Calculations on Sb occupying the Si site at the SiO₂/Si(111) boundary, abrupt model (1.95·10¹⁴ at./cm²) with DFT-HSE06 (remark: a nearly equal site gives another shift; includes band bending; an idealized interface; this method failed its lab check) yield a potential step from the dopant (rise of SiO2's bands against Si's) of -0.58 eV.